Simulation summary

With r²SCAN, we obtain for Sr on Hf's site next to Zr on Hf's site in monoclinic HfO2 (P21/c) an E(0/-) - E<sub>VBM</sub> of 0.09 eV and an E(-/2-) - E<sub>VBM</sub> of 0.44 eV.
With HSE, we obtain for a Ho-on-Cu antisite defect in CuHoS2 (Pnma, orthorhombic) (remark: 4f levels left out) an E(2+/+) - E<sub>VBM</sub> of 2.00 eV, an E<sub>CBM</sub> - E(2+/+) of 0.63 eV, an E(+/0) - E<sub>VBM</sub> of 2.25 eV, an E<sub>CBM</sub> - E(+/0) of 0.38 eV, an E(0/-) - E<sub>VBM</sub> of 2.55 eV and an E<sub>CBM</sub> - E(0/-) of 0.08 eV.
Calculations on the point defect In<sub>Y</sub> in h-yttrium indium oxide (Wyck. 4b, frac. coords. 1/3 2/3 0.04) with DD-RSH-CAM yield an E(2+/0) - E<sub>VBM</sub> of 1.41 eV and an E<sub>CBM</sub> - E(2+/0) of 3.36 eV.
Calculations on the point defect Li<sub>Mg</sub> in CaMg<sub>2</sub>Bi<sub>2</sub> (P-3m1) with r²SCAN+rVV10 with HSE06 band edges yield an E(0/-) - E<sub>VBM</sub> of 0.01 eV and an E<sub>CBM</sub> - E(0/-) of 1.10 eV.
With HSE, we obtain for Ga vacancy in GaAl2N3 (Cc) an E(2-/3-) - E<sub>VBM</sub> of 2.99 eV and an E<sub>CBM</sub> - E(2-/3-) of 1.58 eV.
Calculations on the point defect Li<sub>Mg</sub> in Mg<sub>2</sub>SnGeN<sub>4</sub> (Pmn2<sub>1</sub>) with r²SCAN with HSE06 band edges (remark: further charges may be stable) yield an E(0/-) - E<sub>VBM</sub> of 1.04 eV and an E<sub>CBM</sub> - E(0/-) of 1.69 eV.
With PBE0, we obtain for N on O's site next to Si on Al's site in θ-Al2O3 (C2/m) an E(2+/+) - E<sub>VBM</sub> of 0.87 eV and an E(+/0) - E<sub>VBM</sub> of 2.05 eV.
With DD-RSH-CAM, we obtain for the point defect Be<sub>i</sub> in CdBeSe<sub>2</sub> (Pna2<sub>1</sub>) an E(2+/+) - E<sub>VBM</sub> of 2.20 eV, an E<sub>CBM</sub> - E(2+/+) of 1.11 eV, an E(+/0) - E<sub>VBM</sub> of 2.93 eV, an E<sub>CBM</sub> - E(+/0) of 0.38 eV, an E(0/-) - E<sub>VBM</sub> of 2.93 eV and an E<sub>CBM</sub> - E(0/-) of 0.38 eV.
Calculations on the point defect O<sub>i</sub> in xenotime yttrium phosphate with HSE yield an E(+/0) - E<sub>VBM</sub> of 0.95 eV, an E<sub>CBM</sub> - E(+/0) of 6.87 eV, an E(0/-) - E<sub>VBM</sub> of 3.95 eV, an E<sub>CBM</sub> - E(0/-) of 3.88 eV, an E(-/2-) - E<sub>VBM</sub> of 4.65 eV and an E<sub>CBM</sub> - E(-/2-) of 3.17 eV.
With HSE, we obtain for the point defect Cl<sub>O</sub> in tetragonal barium peroxide (I4/mmm) (remark: further charges may be stable) an E(+/-) - E<sub>VBM</sub> of 1.90 eV and an E<sub>CBM</sub> - E(+/-) of 1.92 eV.
Calculations on the point defect Li<sub>Ca</sub> in calcium selenogallate (I422) with r²SCAN+rVV10 with HSE06 band edges (remark: further charges may be stable) yield an E(0/-) - E<sub>VBM</sub> of 0.35 eV and an E<sub>CBM</sub> - E(0/-) of 2.28 eV.
With DD-RSH-CAM, we obtain for the point defect Th<sub>i</sub> in thorium nitride fluoride (R-3m) (remark: further charges may be stable) an E(4+/3+) - E<sub>VBM</sub> of 1.77 eV, an E<sub>CBM</sub> - E(4+/3+) of 2.16 eV, an E(3+/2+) - E<sub>VBM</sub> of 1.81 eV, an E<sub>CBM</sub> - E(3+/2+) of 2.13 eV, an E(2+/+) - E<sub>VBM</sub> of 2.63 eV and an E<sub>CBM</sub> - E(2+/+) of 1.30 eV.
Calculations on the point defect Al<sub>Mg</sub> in magnesium boron nitride (P4/mmm) (Wyckoff position 1a (0, 0, 0)) with HSE yield an E(+/0) - E<sub>VBM</sub> of 1.24 eV, an E<sub>CBM</sub> - E(+/0) of 0.02 eV, an E(0/-) - E<sub>VBM</sub> of 1.25 eV and an E<sub>CBM</sub> - E(0/-) of 0.01 eV.
With r²SCAN with HSE06 band edges, we obtain for N on O's site in Bi2MgO6 (P42/mnm) (site 4f at 0.3 0.3 0) an E(+/0) - E<sub>VBM</sub> of 1.02 eV and an E<sub>CBM</sub> - E(+/0) of 0.01 eV.
Calculations on the point defect S<sub>P</sub> in CuP<sub>10</sub> (P-1) (on the 2i (0.25, 0.91, 0.55) site) with HSE yield an E(+/0) - E<sub>VBM</sub> of 1.38 eV, an E<sub>CBM</sub> - E(+/0) of 0.29 eV, an E(0/-) - E<sub>VBM</sub> of 1.47 eV and an E<sub>CBM</sub> - E(0/-) of 0.20 eV.
Calculations on the point defect F<sub>O</sub> in Ag<sub>2</sub>ScInO<sub>4</sub> (P-3m1) (Wyckoff position 2d (1/3, 2/3, 0.08)) with HSE yield an E(+/0) - E<sub>VBM</sub> of 2.13 eV and an E<sub>CBM</sub> - E(+/0) of 0.05 eV.